DFT results

The band of the Si-O stretch of OH bonded to Si (mixed with the motion of the slab's own bonds; the lower in wavenumber of 2 such; 4 modes per cell) at the reacting site before the step O-H* + Si(nPr)(OMe)3 → O-Si(OMe)3* + C3H8 on amorphous SiO2 with 4.1 OH per nm² (1.5 nm² cell) was studied in PBEsol (remark: not checked against measurements; one small patch, and a learned potential made the glass), where its IR intensity per cell with the field normal to the surface equals 230 km/mol. Within rev-vdW-DF2, the band of the C-H stretch of CH3 bonded to C (the lower in wavenumber of 2 such; one mode per cell) at the reacting site after the step ZnEt2 → ZnEt* + Et* on Ru(0001), with a quarter layer of O in hcp hollows (2×2) (1.0 nm² cell) (remark: not checked against measurements; the product may have lower forms) is found to have an IR intensity per cell with the field normal to the surface of 11 km/mol. Within PBEsol, the band of the Si-H stretch of SiH bonded to three Si (2 modes per cell) beside the reacting site before the step Ga(CH3)3(g) → Ga(CH3)2* + CH3* (at two bonded surface atoms (bare Si and bare Si)) on otherwise H-covered Si(110) (1.3 nm² cell) (remark: not checked against measurements; rough, from few k-points) is found to have an integrated IR absorption intensity per cell, summed over both in-plane polarisations of 120 km/mol. The band of the bend of CH bonded to two C (the 6th highest in wavenumber of 9 such; one mode per cell) at the reacting site after the step O-H* + SiPh(OMe)3 → O-SiPh(OMe)2* + MeOH on hydroxylated α-Al2O3(0001), with 15.3 bridging OH per nm² (1.4 nm² cell) was studied in r²SCAN+rVV10 (remark: not checked against measurements; the product may have lower forms), where its IR intensity per cell with the field normal to the surface equals 0.6 km/mol. The band of the Si-Cl stretch of Cl bonded to Si (one mode per cell) at the reacting site before the step Cl* + H* → HCl(g) (at the two atoms of one dimer (Si-Cl and Si-H)) on otherwise clean Si0.75Ge0.25(001)-2×1 (2.4 nm² cell) was studied in PBEsol (remark: not checked against measurements; rough, from few k-points), where its integrated IR absorption intensity per cell, summed over both in-plane polarisations equals 47 km/mol. Within r²SCAN+rVV10, the band of the bend of OH bonded to Ge (the higher in wavenumber of 2 such; one mode per cell) at the reacting site after the step O-H* + Hf(NEtMe)4 → O-Hf(NEtMe)3* + HNEtMe on dimerized Ge(100)-(2×1) slab with one Ge–OH and one Ge–H bond per dimer (all Ge–OH on the same side of the row) (1.3 nm² cell) (remark: not checked against measurements; the product may have lower forms) is found to have an IR intensity per cell with the field normal to the surface of 9.7 km/mol. The band of the O-H stretch of OH bonded to two Zr (one mode per cell) at the reacting site after the step O-H* + HfCl4 → O-HfCl3* + HCl on hydroxylated monoclinic ZrO2(001), with 7.5 bridging OH per nm² (1.1 nm² cell) was studied in r²SCAN+rVV10 (remark: not checked against measurements; the product may have lower forms), where its IR intensity per cell with the field normal to the surface equals 24 km/mol. Within rev-vdW-DF2, the band of the wag of H bonded to Mo and Si (one mode per cell) at the reacting site after the step SiH4 → SiH3* + H* on clean Mo(110) surface (1.1 nm² cell) (remark: not checked against measurements; the product may have lower forms) is found to have an IR intensity per cell with the field normal to the surface of 0.0 km/mol. The band of the bend of NH bonded to two Si (mixed with the antisymmetric Si-N stretch of NH bonded to two Si; the higher in wavenumber of 2 such; one mode per cell) at the reacting site before the step N-H* + Hf(NMe2)4 → N-Hf(NMe2)3* + HNMe2 on amorphous Si3N4 with 4.3 NH2 and 4.3 NH per nm² (1.2 nm² cell) was studied in rev-vdW-DF2 (remark: not checked against measurements; one small patch, and a learned potential made the glass), where its IR intensity per cell with the field normal to the surface equals 5.2 km/mol. The band of the antisymmetric C-H stretch of CH3 bonded to C (the 3rd highest in wavenumber of 3 such; one mode per cell) at the reacting site after the step ZnEt2 → ZnEt* + Et* on clean Rh(111) surface (1.0 nm² cell) was studied in r²SCAN+rVV10 (remark: not checked against measurements; the product may have lower forms), where its IR intensity per cell with the field normal to the surface equals 0.2 km/mol. Within PBEsol, the band of the Hf-O stretch of O bonded to Hf and three In (mixed with the symmetric In-O stretch of O bonded to Hf and three In; one mode per cell) at the reacting site after the step O-H* + HfCl4 → O-HfCl3* + HCl on In2O3(111) (bixbyite, hydroxylated, 3.4 bridging OH/nm²) (1.8 nm² cell) (remark: not checked against measurements; the product may have lower forms) is found to have an IR intensity per cell with the field normal to the surface of 110 km/mol. The band of the symmetric C-H stretch of CH3 bonded to Si (the higher in wavenumber of 2 such; one mode per cell) at the reacting site after the step SiMe2(NMe2)2 → SiMe2(NMe2)* + NMe2* on bare m-HfO2(-111) (1.3 nm² cell) was studied in rev-vdW-DF2 (remark: not checked against measurements; the product may have lower forms), where its IR intensity per cell with the field normal to the surface equals 0.3 km/mol. Within r²SCAN+rVV10, the band of the rock of CH3 bonded to N (the 3rd highest in wavenumber of 4 such; 2 modes per cell) at the reacting site after the step SiMe3(NMe2) → SiMe3* + NMe2* on clean Al(111) surface (1.1 nm² cell) (remark: not checked against measurements; the product may have lower forms) is found to have an IR intensity per cell with the field normal to the surface of 0.0 km/mol. Within PBEsol, the band of the scissor of SiH2 bonded to two O (one mode per cell) at the reacting site after the step O-H* + O-SiH3* → (O)2SiH2* + H2 (earlier: SiH3(NiPr2) binds at O-H and loses NiPr2 as HNiPr2) on InGaZnO4 (amorphous, surface OH: 6.9 nm⁻²) (1.2 nm² cell) (remark: not checked against measurements; one small patch, and a learned potential made the glass; the product may have lower forms) is found to have an IR intensity per cell with the field normal to the surface of 70 km/mol.